* InGaZnO₄ with an amorphous structure, O atom (bonded to 2 In and 1 Ga; 3.83 Å from the defect) at an O vacancy (charge +2; the missing O was bonded to 2 In and 1 Zn; nearest metals In at 1.9 Å, In at 2.3 Å, Zn at 2.4 Å, Ga at 3.4 Å and Ga at 3.5 Å): DFT-r2SCAN (remark: such values missed their lab check; a learned potential made the glass; includes a lasting rearrangement of the glass) quadrupole coupling C_Q of ¹⁷O 3.62 MHz, field-gradient asymmetry η 0.61